{"compound": "orthorhombic F4MnZn", "space_group": "Cmmm", "system": "neutral missing F atom (next to 2 Mn and 1 Zn), 24-atom cell", "method": "PBE+U", "total magnetic moment per cell [μB]": 19, "maximum local spin moment [μB]": 4.727}
{"compound": "trigonal InN3ScY", "space_group": "P3m1", "system": "Sr on the Sc site, 1 in 4", "method": "PBE0", "remark": "doubtful", "total magnetic moment per cell [μB]": 0.250, "maximum local spin moment [μB]": 0.035}
{"compound": "trigonal Al2GaN3", "space_group": "P3m1", "system": "neutral interstitial Li, 24-atom cell", "method": "PBEsol", "remark": "doubtful", "total magnetic moment per cell [μB]": 0.166, "maximum local spin moment [μB]": 0.001}
{"compound": "trigonal Cd3Hg3Se2Te4", "space_group": "P3m1", "system": "In on the Cd site (next to 3 Se and 1 Te), 1 in 9", "method": "PW91", "remark": "doubtful: the moment doesn't fit the electron count, so bands are partly filled on this k-mesh", "total magnetic moment per cell [μB]": 0.556, "maximum local spin moment [μB]": 0.135}
{"compound": "chalcopyrite As2BeSn", "space_group": "I-42d", "system": "neutral missing As atom, 32-atom cell", "method": "LAK", "total magnetic moment per cell [μB]": 1, "maximum local spin moment [μB]": 0.136}
{"compound": "BiTeCl", "space_group": "P63mc", "system": "neutral Bi-on-Te antisite, under -1% of biaxial strain in the (0001) plane (on the ordered crystal's own axes), 24-atom cell", "method": "HSE06", "remark": "doubtful", "total magnetic moment per cell [μB]": 0.008, "maximum local spin moment [μB]": 0.003}
{"compound": "orthorhombic aluminum nitride (AlN)", "space_group": "Cmc21", "system": "Cd on the Al site, under +3% of biaxial strain in the (10-10) plane, 12.5% Cd", "method": "PBEsol", "total magnetic moment per cell [μB]": 1, "maximum local spin moment [μB]": 0.188}
{"compound": "rhombohedral SbI3", "space_group": "R-3", "system": "Si substituting for Sb, under -0.5% of biaxial strain in the (0001) plane, 1 in 8", "method": "LDA", "remark": "doubtful: the moment doesn't fit the electron count, so bands are partly filled on this k-mesh", "total magnetic moment per cell [μB]": 0.874, "maximum local spin moment [μB]": 0.159}